Computed values

[transition-state theory on ωB97M-V//r2SCAN+rVV10] H-passivated Si(111), reaction Si3H8(g) + H* → SiH3* + Si2H6(g) (exchange with a surface group; the molecule's Si atom gives one of its own H atoms to the leaving group, and takes the surface's) at a surface Si atom, A = 1.15 nm² per surface cell (remark: not checked against measurements; a higher saddle may lie on the way): log10 of the rate constant of crossing the barrier in s⁻¹ (from the adsorbed state, 800 °C) = 4.3, log10 of the rate constant of crossing the barrier in s⁻¹ (from the adsorbed state, 1000 °C) = 5.6
[transition-state theory on RPBE//r2SCAN+rVV10] amorphous SiO2 with a surface OH density of 4.1 nm⁻², etch step (*O)3Si(OH) + H2O(g) + H2O(g) → (*O)2Si(OH)2 + *OH + H2O(g) (H2O breaking the Si-O back bond, with a second H2O as the proton's relay), Si site with initial Si-O bond lengths of 1.60, 1.63, 1.64 and 1.64 Å, cleavage of the 1.64 Å bond, 1.45 nm² surface cell (remark: r2SCAN+rVV10 missed its lab check on barriers; a higher saddle may lie on the way; one patch of a glass that a learned potential made; one site of one small amorphous model; the surface is metastable, as it has a lower form): log10 of the rate constant of crossing the barrier in s⁻¹ (from the adsorbed state, 25 °C) = -15.0, log10 of the rate constant of crossing the barrier in s⁻¹ (from the adsorbed state, 250 °C) = -3.8, log10 of the rate constant of crossing the barrier in s⁻¹ (from the adsorbed state, 600 °C) = 2.1
[transition-state theory on HSE06-D3(BJ)//r2SCAN+rVV10] H-covered pseudomorphic Si0.5Ge0.5(001)-2×1 with the in-plane lattice of Si, film strain −2.0%, reaction PH3(g) + H* → PH2* + H2(g) (exchange with a surface group; the two bonds swap partners) at a surface Si atom, A = 2.36 nm² per surface cell (remark: not checked against measurements; one random arrangement of the alloy): log10 of the rate constant of crossing the barrier in s⁻¹ (from the adsorbed state, 800 °C) = 2.2